Computed values

V6RhSi [Pm-3, No. 200] was studied in PBEsol, where its Voigt-Reuss-Hill Poisson ratio ν_VRH equals 0.295, its polycrystalline longitudinal sound velocity equals 7.166 km s⁻¹, its polycrystalline shear wave velocity equals 3.865 km s⁻¹ and its Debye temperature from elastic constants equals 548.4 K.
Ti3Ge [Pm-3n, No. 223] was studied in LDA, where its Voigt-Reuss-Hill Poisson ratio ν_VRH equals 0.319, its polycrystalline longitudinal sound velocity equals 6.158 km s⁻¹, its polycrystalline shear wave velocity equals 3.175 km s⁻¹ and its Debye temperature from elastic constants equals 429.4 K.
Pd7Sb [Fm-3m] was studied in HSEsol, where its Voigt-Reuss-Hill Poisson ratio ν_VRH equals 0.429, its polycrystalline longitudinal sound velocity equals 4.408 km s⁻¹, its polycrystalline shear wave velocity equals 1.552 km s⁻¹ and its Debye temperature from elastic constants equals 213.1 K.
Mg3ZrAu4 [Im-3m, No. 229] was studied in PBEsol, where its Voigt-Reuss-Hill Poisson ratio ν_VRH equals 0.343, its polycrystalline longitudinal sound velocity equals 3.808 km s⁻¹, its polycrystalline shear wave velocity equals 1.863 km s⁻¹ and its Debye temperature from elastic constants equals 237.7 K.